{"compound": "Sr2Zn5Sn", "space_group": "Cmcm, orthorhombic", "method": "r2SCAN", "calculated band gap [eV]": 0.00}
{"compound": "CaCrRuP2", "space_group": "I-4m2, tetragonal", "method": "HSE06", "calculated band gap [eV]": 0.00}
{"compound": "La2Ag3Zn4In", "space_group": "P-4m2, tetragonal", "method": "r2SCAN", "calculated band gap [eV]": 0.00}
{"compound": "NpCl6", "space_group": "R-3, rhombohedral", "method": "HSE06", "calculated band gap [eV]": 2.67}